DFT results

vdW-DF-cx predicts that InGaAt6 in C2 (remark: doubtful: it includes the strain energy of another functional's geometry) has a mixing enthalpy with respect to C2/m InAt3 and C2/m GaAt3 of 4.130 meV atom⁻¹.